Simulation summary

Calculations on CB electrons in ScAl2CON (R-3m) with r2SCAN + SOC (remark: The undoped crystal's own electrons and holes change the coefficient by 10 μV/K or more up to 10¹⁹ per cm³ at 600 K and up to 10²⁰ at 900 K, and the second set's often at heavier doping and lower temperature too. Those values, of which some even have their sign reversed, hang on the gap, and on giving electrons and holes the same relaxation time. r2SCAN usually makes a gap too narrow. HSE06 gives these bands a gap of 1.08 eV) yield a highest power factor over relaxation time (300 K) of 11 ×10¹⁰ W/(m K² s), a highest power factor over relaxation time (600 K) of 33 ×10¹⁰ W/(m K² s) and a highest power factor over relaxation time (900 K) of 53 ×10¹⁰ W/(m K² s).

With HSE06 + SOC, we obtain for CB electrons in InSbSe3 (Cmc21) a highest power factor over relaxation time (300 K) of 5.3 ×10¹⁰ W/(m K² s), a highest power factor over relaxation time (600 K) of 21 ×10¹⁰ W/(m K² s) and a highest power factor over relaxation time (900 K) of 41 ×10¹⁰ W/(m K² s).

Calculations on p-type transport in CdZn3Se4 (Amm2) with HSE06 + SOC yield a highest power factor over relaxation time (300 K) of 6.5 ×10¹⁰ W/(m K² s), a highest power factor over relaxation time (600 K) of 21 ×10¹⁰ W/(m K² s) and a highest power factor over relaxation time (900 K) of 40 ×10¹⁰ W/(m K² s).

With HSE06 + SOC, we obtain for CB electrons in CuAu-ordered GaAlN2 (P-4m2) a highest power factor over relaxation time (300 K) of 4.2 ×10¹⁰ W/(m K² s), a highest power factor over relaxation time (600 K) of 16 ×10¹⁰ W/(m K² s) and a highest power factor over relaxation time (900 K) of 34 ×10¹⁰ W/(m K² s).

With r2SCAN + SOC, we obtain for p-type transport in LaAlTeO6 (P-31c) a highest power factor over relaxation time (300 K) of 19 ×10¹⁰ W/(m K² s), a highest power factor over relaxation time (600 K) of 25 ×10¹⁰ W/(m K² s) and a highest power factor over relaxation time (900 K) of 25 ×10¹⁰ W/(m K² s).

With r2SCAN + SOC, we obtain for p-type transport in bismuth telluride chloride (P63mc) (remark: The undoped crystal's own electrons and holes change the coefficient by 10 μV/K or more up to 10¹⁸ per cm³ at 600 K and up to 10¹⁹ at 900 K, and the second set's often at heavier doping and lower temperature too. Those values, of which some even have their sign reversed, hang on the gap, and on giving electrons and holes the same relaxation time. r2SCAN usually makes a gap too narrow. HSE06 gives these bands a gap of 0.78 eV) a highest power factor over relaxation time (with a coefficient of at least 100 microvolt per K, 300 K) of 2.2 ×10¹⁰ W/(m K² s) and a highest power factor over relaxation time (with a coefficient of at least 100 microvolt per K, 600 K) of 7.2 ×10¹⁰ W/(m K² s).

Calculations on electrons in ZrSnF6 (Fm-3m) with HSE06 + SOC yield a highest power factor over relaxation time (300 K) of 16 ×10¹⁰ W/(m K² s), a highest power factor over relaxation time (600 K) of 32 ×10¹⁰ W/(m K² s) and a highest power factor over relaxation time (900 K) of 37 ×10¹⁰ W/(m K² s).

Calculations on CB electrons in ZrRhP (Pnma) with r2SCAN + SOC (remark: The undoped crystal's own electrons and holes change the coefficient by 10 μV/K or more up to 10²⁰ per cm³ at 300 K, up to 10²⁰ at 600 K and up to 10²¹ at 900 K, and the second set's often at heavier doping and lower temperature too. Those values, of which some even have their sign reversed, hang on the overlap, and on giving electrons and holes the same relaxation time. r2SCAN can close a real gap. HSE06 gives these bands no gap) yield a highest power factor over relaxation time (300 K) of 5.5 ×10¹⁰ W/(m K² s), a highest power factor over relaxation time (600 K) of 10 ×10¹⁰ W/(m K² s) and a highest power factor over relaxation time (900 K) of 14 ×10¹⁰ W/(m K² s).